alpha-Al2O3 (R-3c), interstitial Si, charge +4 by PBEsol (partly with r2SCAN force constants) + T-matrix (remark: not checked against measurements; the defect's scattering is probably a little low; a charged defect's resonance can depend on the cell's size) → lowest resonant phonon-scattering frequency (sharp or broad, from the scattering phase shifts) 6.0 THz
bixbyite In2O3, B_In defect, C2-symmetric In site, charge +2, B relaxed off the site by PBEsol (partly with r2SCAN force constants) + T-matrix (remark: not checked against measurements; the defect's scattering is probably a little low; a charged defect's resonance can depend on the cell's size) → lowest resonant phonon-scattering frequency (sharp or broad, from the scattering phase shifts) 2.7 THz
Si, S_Si defect, neutral by PBEsol (partly with r2SCAN force constants) + T-matrix (remark: not checked against measurements; rough, as its electronic state depends on the k-points; the force constants are rough; sensitive to a small gap between the defect's levels) → lowest resonant phonon-scattering frequency (sharp or broad, from the scattering phase shifts) 6.3 THz
zinc selenide (ZnSe), Fe_i defect, charge +1, 3 unpaired electrons by r2SCAN + T-matrix (remark: not checked against measurements; the defect's scattering is probably a little low; a charged defect's resonance can depend on the cell's size; leaves out scattering by the defect's spin or reorientation) → lowest resonant phonon-scattering frequency (sharp or broad, from the scattering phase shifts) 3.0 THz
zinc-blende BAs, Cl_i defect, charge +1 by PBEsol (partly with r2SCAN force constants) + T-matrix (remark: not checked against measurements; from a small supercell, whose images affect the defect strongly; rough, as an atom is too loosely held to be harmonic) → lowest resonant phonon-scattering frequency (sharp or broad, from the scattering phase shifts) 1.7 THz
tetragonal rutile SnO2, Ni_Sn defect, neutral by r2SCAN + T-matrix (remark: not checked against measurements) → lowest resonant phonon-scattering frequency (sharp or broad, from the scattering phase shifts) 4.5 THz
beta-Ga2O3 (C2/m, monoclinic), La_Ga defect, octahedral Ga site, neutral by HSE06 (partly with r2SCAN force constants) + T-matrix (remark: not checked against measurements) → lowest resonant phonon-scattering frequency (sharp or broad, from the scattering phase shifts) 1.5 THz
3C-SiC, Co_C defect, charge +1, Co relaxed off the site, like an interstitial beside a vacancy by HSE06 (partly with r2SCAN force constants) + T-matrix (remark: not checked against measurements; the defect's scattering is probably a little low; a charged defect's resonance can depend on the cell's size; from a small supercell, whose images affect the defect strongly; rough, as a distortion around the defect is nearly unstable) → lowest resonant phonon-scattering frequency (sharp or broad, from the scattering phase shifts) 2.8 THz
wurtzite ZnO (P63mc), Zr on Zn's site, charge +2 by PBEsol (partly with r2SCAN force constants) + T-matrix (remark: not checked against measurements; the defect's scattering is probably a little low; a charged defect's resonance can depend on the cell's size; the change in the bonds probably reaches beyond the atoms calculated) → lowest resonant phonon-scattering frequency (sharp or broad, from the scattering phase shifts) 1.7 THz
aluminum nitride (AlN), Ta_i defect, charge +5 by HSE06 (partly with r2SCAN force constants) + T-matrix (remark: not checked against measurements; the defect's scattering is probably a little low; a charged defect's resonance can depend on the cell's size) → lowest resonant phonon-scattering frequency (sharp or broad, from the scattering phase shifts) 2.7 THz
beta-Si3N4, S_N defect, 2c (on the threefold axis) N site, charge +1 by HSE06 (partly with r2SCAN force constants) + T-matrix (remark: not checked against measurements; the defect's scattering is probably a little low; a charged defect's resonance can depend on the cell's size; this method makes the pure crystal's conductivity far too high) → lowest resonant phonon-scattering frequency (sharp or broad, from the scattering phase shifts) 5.2 THz
cubic diamond (C), Fe_i defect, charge -2 by PBEsol (partly with r2SCAN force constants) + T-matrix (remark: not checked against measurements; from a small supercell, whose images affect the defect strongly) → lowest resonant phonon-scattering frequency (sharp or broad, from the scattering phase shifts) 8.0 THz